DFT results

When WRuIr2 (space group I4/mmm) is calculated with PBEsol (remark: without LO-TO splitting), the top optical phonon is 217 cm⁻¹.
When K$_2$ZrRuO$_6$ (space group Amm2) is calculated with PBEsol, the energy of formation is -1.90 eV per atom.